Computed values

Pb4Al2TaNbO12 in I4/mmm by HSE06@PBE => calculated electronic band gap 2.74 eV
Ge3Sn in P21/m, (001) in-plane biaxial strain of +1.6%, no out-of-plane cell relaxation by LDA => calculated electronic band gap 0.00 eV
BSbO4 in I41/amd by LDA => calculated electronic band gap 1.76 eV
Pt6GeIn in P4/mmm, under an applied pressure of 1.5 GPa by PBE => calculated electronic band gap 0.00 eV
Rh2O3(II)-type alumina by PBEsol => calculated electronic band gap 5.50 eV; vs experiment: Al2O3 (sapphire, R-3c): band gap = 9.0 eV
SnSiGe2 in Pmm2 by r²SCAN (remark: doubtful: the gap is so narrow that the bands may be crossed or inverted) => calculated electronic band gap 0.14 eV
LiZnGa2 in P2/m, fixed LiCdGa2 cell by r²SCAN => calculated electronic band gap 0.00 eV
SnSi4C5 in R3m, +1.5% (0001) biaxial strain by PBEsol => calculated electronic band gap 0.84 eV
Be2ZnF6 in C222 by TPSS => calculated electronic band gap 6.57 eV
In3N2As in Imm2, -2% (001) biaxial strain by PBE => calculated electronic band gap 0.00 eV
CdHgBe2S4 in P3m1, +0.75% uniaxial strain along [0001] by TASK => calculated electronic band gap 1.92 eV
WTe2, sheet by PBE => calculated electronic band gap 0.95 eV